DFT results

At the HSEsol level, Ti_{Hf} in a sheet of HfZrS2Te2 (on 1 of 6 sublattice sites) (remark: doubtful: this k-mesh is coarse for a metal) shows a work function of 5.07 eV.